First-principles data

When Sc2SnH2 [#139] is calculated with r2SCAN, the shear modulus is 48 GPa and the Young's modulus is 122 GPa.
When LiRhCl4 [#13] is calculated with r2SCAN, the magnetic moment is 0.00 μB per atom.
When BaAgMnV2O8 [#8] is calculated with r2SCAN+U, the magnetic moment is 0.00 μB per atom.
When ferric sulfide [#36] is calculated with r2SCAN+rVV10, the volume is 20.6 Å³ per atom.
When NaLiReAl [#129] (treated as non-magnetic) is calculated with r2SCAN, the shear modulus is 26 GPa and the Young's modulus is 64 GPa.
When BeB2S4 [#82] (start: r²SCAN) is calculated with GW (G0W0@r2SCAN), the calculated band gap is 3.80 eV.
We ran r2SCANh on Cs2NbSF5 [#107] and found that its calculated least direct gap is 4.14 eV, its density is 3.68 g/cm³ and its energy above competing phases is 23 meV/atom.
We ran HSE06 on Li6NI3 [#87] and found that its calculated band gap is 3.59 eV.